formula; space group; case; functional; remark; result
orthorhombic Hf2ZrMoSi4; Pmmm, orthorhombic; -; TPSS; -; density of states within about 0.2 eV of the Fermi level 0.560 states/eV per atom
TaMo3CN; Cm; -; DFT-LDA; -; density of states within about 0.2 eV of the Fermi level 0.574 states/eV per atom
tetragonal ordered Hf0.2Ti0.8N; I4/m, tetragonal; -; GGA-PBEsol; -; density of states within about 0.2 eV of the Fermi level 0.433 states/eV per atom
Ni2Ge; P63/mmc; -; DFT-LDA; -; density of states within about 0.2 eV of the Fermi level 0.576 states/eV per atom
tetragonal NbCuCo2; P4/mmm, tetragonal; -; GGA-PBE; -; "density of states within about 0.2 eV of the Fermi level 0.201 states/eV per atom; mean Fermi velocity 4.050 10⁵ m/s"
LaPbP; P-6m2; -; GGA-PBE; -; "density of states within about 0.2 eV of the Fermi level 0.542 states/eV per atom; mean Fermi velocity 5.075 10⁵ m/s"
tetragonal PtPd2; I4/mmm, tetragonal; -2% uniaxial deformation along [100]; GGA-PBE; -; "density of states within about 0.2 eV of the Fermi level 2.092 states/eV per atom; energy relative to the unstrained cell 3.533 meV/atom; uniaxial stress, positive in tension -3.879 GPa"
Sr2NbTiO6; P4/mmm; -1% uniaxial strain along [001]; GGA-PBE; -; "density of states within about 0.2 eV of the Fermi level 0.206 states/eV per atom; energy relative to the unstrained cell 1.193 meV/atom; uniaxial stress, positive in tension -3.024 GPa"
tetragonal EuAl4; I4/mmm, tetragonal; -; GGA-PBEsol; -; "density of states within about 0.2 eV of the Fermi level 0.396 states/eV per atom; largest spin moment on one atom 6.745 μB"
tetragonal Cr2Bi; I4/mmm, tetragonal; -; r²SCAN; doubtful; "density of states within about 0.2 eV of the Fermi level 1.090 states/eV per atom; mean Fermi velocity 3.367 10⁵ m/s"
PtTe2; P-3m1; -; PBE+D3(BJ); -; "density of states within about 0.2 eV of the Fermi level 0.420 states/eV per atom; shear modulus (Hill average) 42.54 GPa; Young's modulus (Hill average) 106.8 GPa; elastic constant C11 164.7 GPa; elastic constant C12 53.47 GPa; elastic constant C13 46.36 GPa"
rhombohedral Sb; R-3m; at 6 GPa; GGA-PBEsol; doubtful: the k-mesh, or the interpolation on it, may be too coarse; "density of states within about 0.2 eV of the Fermi level 0.382 states/eV per atom; mean Fermi velocity 9.572 10⁵ m/s"
hexagonal CaCdGe; P-62m, hexagonal; same cell size and shape as CaCdSn; r²SCAN; -; density of states within about 0.2 eV of the Fermi level 0.097 states/eV per atom
SrMg; Pm-3m; at 1 GPa; GGA-PBE; -; "density of states within about 0.2 eV of the Fermi level 0.870 states/eV per atom; mean Fermi velocity 4.691 10⁵ m/s"
cubic MoCu2Al; F-43m, cubic; same cell size and shape as NiCu2Al; RPBE; -; "density of states within about 0.2 eV of the Fermi level 0.874 states/eV per atom; mean Fermi velocity 2.637 10⁵ m/s; spin polarisation near the Fermi level 11.77 %"
tetragonal TiCu; P4/nmm, tetragonal; -3% (001) biaxial strain; DFT-LDA; -; "density of states within about 0.2 eV of the Fermi level 0.560 states/eV per atom; mean Fermi velocity 4.315 10⁵ m/s; energy relative to the unstrained cell 13.61 meV/atom; mean in-plane stress, positive in tension -5.138 GPa"
orthorhombic Pb2Si; Imm2, orthorhombic; +1.5% uniaxial deformation along [100]; DFT-LDA; -; "density of states within about 0.2 eV of the Fermi level 0.209 states/eV per atom; energy relative to the unstrained cell 0.851 meV/atom; uniaxial stress, positive in tension 0.616 GPa"
monoclinic ordered WSi0.5Ge1.5; Cm, monoclinic; -; revPBE; -; density of states within about 0.2 eV of the Fermi level 0.499 states/eV per atom
tetragonal MnFe3; P4/mmm, tetragonal; -; GGA-PBE; -; "density of states within about 0.2 eV of the Fermi level 0.980 states/eV per atom; mean Fermi velocity 2.458 10⁵ m/s; spin polarisation near the Fermi level 41.34 %; largest spin moment on one atom 2.290 μB"
monoclinic CoPtNi2Si4; Pm, monoclinic; [100] axis strained by +1.6%, remaining dimensions unchanged; GGA-PBEsol; -; "density of states within about 0.2 eV of the Fermi level 0.281 states/eV per atom; energy relative to the unstrained cell 2.901 meV/atom; uniaxial stress, positive in tension 4.494 GPa"
orthorhombic Pt3Cd3Ga2; Pmm2, orthorhombic; [001] axis strained by +1.6%, remaining dimensions unchanged; r²SCAN+rVV10; -; density of states within about 0.2 eV of the Fermi level 0.313 states/eV per atom
monoclinic AlNi; C2/m, monoclinic; same cell size and shape as AlCu; GGA-PBEsol; -; "density of states within about 0.2 eV of the Fermi level 0.442 states/eV per atom; mean Fermi velocity 5.071 10⁵ m/s"
orthorhombic TiSi; Cmmm, orthorhombic; -; r²SCAN; -; density of states within about 0.2 eV of the Fermi level 0.513 states/eV per atom
trigonal HfRuN2; P3m1, trigonal; -; DFT-LDA; doubtful: the cells may differ in a second way, such as a distortion that only some of them made, so their differences needn't come from the stated change; density of states within about 0.2 eV of the Fermi level 0.259 states/eV per atom
IrO2; -; two-dimensional structure; r²SCAN+SOC; -; density of states within about 0.2 eV of the Fermi level 0.922 states/eV per atom
rhombohedral NbSiC2; R3m, rhombohedral; -; GGA-PBE; -; "density of states within about 0.2 eV of the Fermi level 0.453 states/eV per atom; mean Fermi velocity 3.429 10⁵ m/s"
IrCu2; I4/mmm; -0.5% biaxial strain in the (110) plane; DFT-LDA; -; "density of states within about 0.2 eV of the Fermi level 0.871 states/eV per atom; mean Fermi velocity 3.879 10⁵ m/s; energy relative to the unstrained cell 0.547 meV/atom; mean in-plane stress, positive in tension -1.520 GPa"
trigonal MoReS2Se2; P3m1, trigonal; -; optB88-vdW; -; density of states within about 0.2 eV of the Fermi level 0.489 states/eV per atom
monoclinic Ti2PdNiSi4; Pm, monoclinic; -; GGA-PBE; doubtful; density of states within about 0.2 eV of the Fermi level 0.325 states/eV per atom
cubic ScPd3; Pm-3m, cubic; same cell size and shape as LaPd3; r²SCAN+rVV10; doubtful; density of states within about 0.2 eV of the Fermi level 0.565 states/eV per atom
hexagonal ScNbN2I2; P-6m2, hexagonal; [0001] axis strained by -1.5%, remaining dimensions unchanged; PBE+D3(BJ); -; "density of states within about 0.2 eV of the Fermi level 0.581 states/eV per atom; energy relative to the unstrained cell 1.019 meV/atom; uniaxial stress, positive in tension -1.072 GPa"
hexagonal MgCuO2; P-6m2, hexagonal; -; DFT-LDA; -; "density of states within about 0.2 eV of the Fermi level 0.460 states/eV per atom; mean Fermi velocity 2.900 10⁵ m/s"